Calculated properties

w-AlN, (Ti_Al–Zr_Al) defect complex, charge -1, spin 1/2, about Cs symmetry, nucleus: Al with 4 N at 1.85 to 1.91 Å, 4.08 Å from the atom with the most spin, mean of 2 alike / HSE06 (remark: the ground state is unsure) / e²qQ/h of ²⁷Al: -2.66 MHz / quadrupolar asymmetry parameter ηQ: 0.35 / Voronoi atomic spin population ρ: 0.024 electrons / s-projected spin magnetization within the atom's PAW sphere: -0.001 electrons / site-projected net spin of p character (PAW sphere): 0.001 electrons / atomic d spin population ρd (PAW sphere): 0.003 electrons
reaction NiCp(NO)* → Ni(cyclo[CCHCHCHCH])(NO)* + H* on Si-terminated NiSi2(111) precovered with 5.2 I per nm², in-plane cell area 1.15 nm² / harmonic transition-state theory on rev-vdW-DF2 (remark: this method missed its lab check on clean surfaces' barriers; may be too fast, as any rise to the separated fragments isn't counted) / log10(reaction probability per collision from the gas) at 300 °C, site blocking by the layer ignored: -8.0
free-standing (-111) slab of monoclinic (P21/c) HfO2 with 6 cation layers, with 2 H2O taken up on each face, doped with 1 Si for Hf per 44 Å² cell, dopants in the second cation layer / one-shot HSE06 on r²SCAN+rVV10 orbitals and geometries (remark: not checked against measurements) / energy to dissolve Si, consuming low cristobalite and producing monoclinic HfO2: 1.990 eV per Si
WN (space group Pm-3m), dissolved Fe, rich limits set by the pure elements or spontaneous vacancies, ignoring other compounds / PBEsol on r²SCAN geometries (remark: not checked against measurements; this route is in doubt) / equilibrium interstitial diffusion activation energy Q in the W-rich limit, measured from its lowest-energy site: 6.72 eV / equilibrium interstitial diffusion activation energy Q in the N-rich limit, measured from its lowest-energy site: 6.72 eV
isolated Al adatom on Ir(100) / RPBE (remark: the same calculation in r2SCAN+rVV10 missed its lab check on barriers) / Ed (hopping, easiest direction): 1.049 eV / exchange diffusion barrier with a surface atom: 1.312 eV
TiN (space group Fm-3m), cleavage through a sheet of F on N sites in the (100) plane, 2.79 F per nm² or 1 per 4 primitive cells of the plane, neutral cell, cut between atomic planes 2.12 Å apart, with Ti and N outermost on both sides, with F in the crystal before cleaving / r2SCAN / QTAIM atomic charge q(F): -0.89 e / nearest F–Ti separation: 2.278 Å / expansion perpendicular to the sheet: 0.08 Å
diamond (C), Be_C, charge -1, spin 1/2, about C3v symmetry, nucleus: C with 4 C at 1.50 to 1.55 Å, 1.5 Å from the atom with the most spin, mean of 3 alike / HSE06 / smallest-magnitude principal value of the ¹³C hyperfine tensor: -6.69 MHz / ¹³C hyperfine tensor eigenvalue with the second-largest absolute value: -13.0 MHz / A(¹³C) principal value (largest in magnitude): -14.0 MHz / core polarisation term of the ¹³C isotropic HFCC: 0.06 MHz
the reaction Al(CH3)2* → Al(CH3)* + CH3* on Al-terminated Ni2Al3(10-11) / rev-vdW-DF2 (remark: this method puts whole depositions too far uphill) / ΔE_rxn (species adsorbed separately): -0.64 eV
wurtzite CdSe (P63mc) with In on 6.25% of the Cd sites (1.1×10²¹ cm⁻³), periodic array of neutral dopants, at the undoped r2SCAN+rVV10 lattice, no spin-orbit coupling / LAK on r²SCAN geometries (remark: not checked against measurements) / number of free electrons per dopant atom: 1
c-Si, (Pt_Si–C_i) defect complex, spin-polarized, total moment 0 μB at charge state 0 and 1 μB at charge state -1, not the lowest-energy structure but a metastable one at charge state -1 / HSE06 (remark: the same atoms are lower as another defect; the spin is unsure; such barriers missed their lab check, and real ones can be far lower) / classical barrier for electron capture at charge state 0 (configuration-coordinate diagram): 0.45 eV / Marcus barrier for electron capture in charge state 0: 0.46 eV / activation barrier for capture of a hole at charge -1, Marcus model: 1.93 eV
polar o-Hf0.25Zr0.75O2 with 12.5% of the cations replaced by Sc and 3.12% of the O sites left vacant as compensation, zero external stress, one Zr21Hf7Sc4O62 SQS supercell, one domain, index 1 for the long axis and 3 for the polar axis, pointing along P relative to fluorite / r²SCAN+rVV10 (remark: not checked against measurements; functionals disagree widely) / piezoelectric modulus d33: 0.5 pm/V / effective d33,f of a film clamped by its substrate, along c: -0.04 pm/V
calcium-doped tetragonal Hf0.75Zr0.25O2 (space group P42/nmc) with Ca on 6.25% of its cation sites and compensating vacancies on 3.12% of its O sites, relaxed lattice parameters and positions (zero stress), one Hf23Zr7Ca2O62 SQS, no configurational averaging / r²SCAN+rVV10 (remark: the tetragonal cell is distorted, and is tetragonal only on average) / effective CN of Ca: 6.7 / average bond distance of Ca to its bonded neighbors: 2.359 Å / effective CN of Hf: 6.7 / average bond distance of Hf to its bonded neighbors: 2.132 Å / effective CN of Zr: 6.8 / average bond distance of Zr to its bonded neighbors: 2.155 Å
W (space group #229), freestanding (110) thin film (t = 1.12 nm), 5 atomic layers thick, top surface covered by an ordered nitrogen overlayer at 7 atoms nm⁻², T = 300 K, current ∥ [1-1-1] / PBEsol + non-self-consistent spin-orbit coupling on rescaled r²SCAN geometries (remark: not checked against measurements) / Sharvin conductance per unit width: 11.5 G₀/nm / area-specific ballistic conductance G_bal/A: 0.800 ×10¹⁵ S/m² / area-normalized ballistic conductance relative to bulk: 0.920 / conductivity relative to bulk at the same constant relaxation time: 0.614 / ballistic conductance normalized to the clean-film value in the same crystallographic direction: 0.713
adsorbed Ni monomer on compressively strained Ti(0001) (3%, biaxial) / RPBE (remark: not checked against measurements; probably depends on the cell's size; the clean slab's structure differs between functionals) / Ed (hopping, easiest direction): 0.153 eV
zinc-blende GaAs (space group #216), (N_As–V_As) defect complex, spin-polarized, total moment 1 μB at charge state 0 and 0 μB at charge state -1, not the lowest-energy structure but a metastable one at charge state 0 / r2SCAN (remark: one charge is never the lowest (negative U); from an extrapolated curve; such values missed their lab check) / reorganization energy in charge state 0, from the optimized geometry of charge state -1: 0.48 eV
C at the Si site near the SiO2/polar 4H-SiC interfaces, model no. 3, Si-face (0001) 4H-SiC/SiO2 interface 1, 0.8 Å into the 4H-SiC, 3C+1O coordination / r2SCAN (remark: one site in one model; shallow levels aren't counted) / most stable defect charge state at the valence-band edge of 4H-SiC: 0.00 e / q(EF = EC), 4H-SiC: -1 e